DFT results

Mn2V4O13 (Fmmm) by r2SCAN → largest on-site spin moment 3.560 μB
C3HfMoTa (C2/c) by vdW-DF-cx → atomic volume 11.2 Å^3/atom
BiSb3Se6 (R3m) by PET-OMat-S+D3(BJ) (machine-learned potential) (remark: without LO-TO splitting) → highest-frequency Γ mode without LO–TO splitting 209 1/cm
AlN5Sc3Y (Cm) by MS2 → effective mass of electrons 0.28 m_0
Ag12AuIn3 (Pmmm), -0.8% uniaxial strain along [010] by r2SCAN → near-Fermi-level density of states (DOS, window half-width ≈ 0.4 eV) 0.284 states/eV per atom, ΔE vs. the undeformed cell 0.345 meV/atom, applied uniaxial stress (σ > 0 for tension) -0.715 GPa
ordered Cd0.1Zn0.9 (Amm2), +1.5% biaxial strain in the (001) plane by MS2 (remark: doubtful: the k-mesh, or the interpolation on it, may be too coarse) → near-Fermi-level density of states (DOS, window half-width ≈ 0.2 eV) 0.254 states/eV per atom
MgO2Pb (P4mm) by vdW-DF-cx (remark: doubtful: it relaxed to a cell whose proportions differ from the given one's by over 8%; without LO-TO splitting) → highest-frequency Γ mode without LO–TO splitting 554 1/cm
TaS2, sheet by WC → work function Φ 5.07 eV
CrWN2 (P-6m2), -0.5% biaxial strain in the (0001) plane by PET-OMat-S (machine-learned potential) → atomic volume 9.5 Å^3/atom
MgGePAs (R3m) by revTPSS (remark: doubtful: it includes the strain energy of another functional's geometry) → formation enthalpy -0.11 eV/atom
Ba3C (P63/mcm), +1% biaxial strain in the (0001) plane by PBE → atomic volume 49.2 Å^3/atom
IKMgNiO6 (P312) by HSEsol → magnetization M 0.20 Bohr magnetons per atom
InGaSeTe (P-6m2), at 1 GPa by PBE+D3(BJ) → atomic volume 28.6 Å^3/atom
C5Si3 (P-43m), -2.25% biaxial strain in the (001) plane, other dimensions held by SevenNet-l3i5 (machine-learned potential) → wavenumber of the lowest-lying optical phonon at the Brillouin zone centre (negative if imaginary) 363.5 1/cm
tin(II) telluride (SnTe), atomically thin sheet by HSE06@PBE → valence band maximum below the vacuum level 3.87 eV
Cd3Hg3Se8Zn2 (Cmm2), +0.8% biaxial strain in the (001) plane by PET-OMat-S (machine-learned potential) → ΔE vs. the undeformed cell 0.514 meV/atom, avg. in-plane stress (+ = tension) 0.366 GPa
Al4P2AsSb (Cm), on the lattice of Ga4P2AsSb by LDA (remark: doubtful) → effective mass of electrons 0.32 m_0
CuSi2Zr (P4/nmm), -3% biaxial strain in the (001) plane by LDA (VWN) → near-Fermi-level density of states (DOS, window half-width ≈ 0.2 eV) 0.370 states/eV per atom
Al3Co3TaTi (Pmm2), at 4.5 GPa by EAM (force field) (remark: doubtful: it relaxed to a cell whose proportions differ from the given one's by over 8%) → atomic volume 14.1 Å^3/atom
HfSi8TiZr2 (Amm2) by r2SCAN → near-Fermi-level density of states (DOS, window half-width ≈ 0.4 eV) 0.253 states/eV per atom
GeLaSc (I4/mmm) by PET-OMAD-S (machine-learned potential) → atomic volume 24.8 Å^3/atom
cubic zirconium dioxide, at 3 GPa by PBE (remark: without LO-TO splitting) → highest-frequency Γ mode without LO–TO splitting 559 1/cm; vs experimental value: ZrO2 (monoclinic, P21/c) at ambient pressure: highest zone-centre phonon = 757 cm⁻¹ (highest Raman-active mode, Raman spectroscopy)
NiAs-type molybdenum mononitride (P63/mmc), +2.4% uniaxial strain along [0001] by PBE → near-Fermi-level density of states (DOS, window half-width ≈ 0.2 eV) 0.511 states/eV per atom, average Fermi velocity 6.554 10⁵ m/s, ΔE vs. the undeformed cell 10.54 meV/atom, applied uniaxial stress (σ > 0 for tension) 14.19 GPa
beta-Ni2P2Th by r2SCAN → near-Fermi-level density of states (DOS, window half-width ≈ 0.2 eV) 0.418 states/eV per atom
Cd2O6SnTi (R3), +0.8% biaxial strain in the (0001) plane by r2SCAN → atomic volume 12.6 Å^3/atom
HfSSe (P2/m), +3% biaxial strain in the (100) plane by LDA → ΔE vs. the undeformed cell 17.45 meV/atom, avg. in-plane stress (+ = tension) 4.355 GPa
HfSe2SnTe2, atomically thin sheet by r2SCAN (remark: doubtful) → work function Φ 5.61 eV
ordered NiGe0.5Si0.5 (P21/m) by PBE → near-Fermi-level density of states (DOS, window half-width ≈ 0.2 eV) 0.314 states/eV per atom
O4VW (Pmma) by PBE → formation enthalpy -1.99 eV/atom
O5TaV (P2/m) by BLYP (remark: doubtful) → effective mass of electrons 1.00 m_0
Hf3N8Ta5 (Pmm2) by PET-OMat-S (machine-learned potential) → wavenumber of the lowest-lying optical phonon at the Brillouin zone centre (negative if imaginary) 84.19 1/cm
NaLiTaNbO6 (C2), +1% biaxial strain in the (100) plane by PBE → orientationally averaged effective hole mass (harmonic average) 2.181 m_0, ΔE vs. the undeformed cell 0.918 meV/atom, avg. in-plane stress (+ = tension) 1.401 GPa